Calculated properties

crystal; symmetry; functional; Fermi level at 300 K, above the valence-band top [eV]; log10 of the free holes per cm³ at 300 K; log10 of the dissolved acceptor atoms per cm³
ZnDyAsO; P4/nmm, No. 129; py-sc-fermi, on r²SCAN's energies with HSE06's band edges; -0.05; 20.4; 20.4
Zn2OS; I-42d; py-sc-fermi, on r²SCAN's energies with HSE06's band edges; 0.85; 5.3; 14.7